Calculated properties

Within GGA-PBEsol, a neutral aluminum interstitial in rhombohedral Al6Ag [No. 166] (28-atom supercell, Ag-rich conditions) is found to have an energy of formation of 3.56 eV.
Within rVV10, a neutral B-on-C antisite in UB2C [Pmma] (32-atom cell) is found to have a DOS within ~0.4 eV of EF of 0.949 states/eV per atom and a DOS spin polarization near EF of 19.52 %.
Within LDA, RuFeP4 [P2/m] (remark: doubtful: the gap is so narrow that the bands may be inverted) is found to have a conduction-band effective mass of 1.26 m0.
the rhombohedral Zn3CdTe4(11-20) surface [No. 160] (4.4 Å thick film) was studied in PBEsol+D3, where its EA equals 2.96 eV.
A neutral zinc vacancy (next to 4 S) in rhombohedral ZnCd2S2Se [No. 146] (48-site supercell, all Δμ = 0 relative to the elemental phases) was studied in r²SCAN+rVV10+SOC (remark: doubtful: it includes the strain energy of another functional's geometry), where its energy of formation equals 4.29 eV.
Gold-site indium in monoclinic AuPd2Pt [No. 12] (1 of 9 replaced) was studied in r²SCAN+SOC, where its DOS within ~0.4 eV of EF equals 1.095 states/eV per atom.
Within LDA, a neutral I vacancy in Cu4I3Cl [P-43m] (32-atom cell, from the pure elements) (remark: doubtful: it includes the strain energy of another functional's geometry) is found to have an energy of formation of 2.78 eV.
Within N12, a neutral Mg-on-Cd antisite (site 2 of 2) in Mg3Cd2HgTe6 [Cm] (36-atom cell, from the pure elements) is found to have an energy of formation of -0.54 eV.